DFT results

r²SCAN gives rhombohedral AlScN2 (R3m) (under an applied pressure of 4 GPa) a V/N of 12.2 Å3/atom.